DFT results

At the DFT-r2SCAN level, FeZnCu4Ge2S8 (No. 38) shows a bulk modulus of 83 GPa.